Computed values

A surface Ir atom (bonded to 9 Ir, and to Si of the adsorbate; 0.1 Å above the adsorbate-free surface's top heavy atom) beside reacted SiHCl3 (split into Cl2Si (on Ir), H (on Ir) and Cl (on Ir)) on Ir(111) (clean surface) (areal coverage of 0.98 per square nanometer) was studied in r²SCAN+rVV10 (remark: other products may be lower), where its length of the shortest iridium–iridium bond equals 2.66 Å, its Ir-Ir bond length (max) equals 2.84 Å and its distance from surface Ir to the bonded Si atom of the adsorbate equals 2.27 Å.